Cd5HgTe6 [P3m1] | MACE-MPA-0 (machine-learned potential) | second-order elastic constant C44: 10.05 GPa
double perovskite BYNO | PW91 (remark: doubtful) | effective mass of electrons: 0.68 m_e
tin zinc sulfide SnZn3S4 [Cmmm, #65] | GGA-PBEsol | density of electronic states g(E) within roughly 0.2 eV on either side of the Fermi level: 0.163 states/eV per atom
WS2 (tungsten disulfide), 2D sheet, +0.5% biaxial strain in its plane | HSE06@PBE | computed band-gap energy: 2.3 eV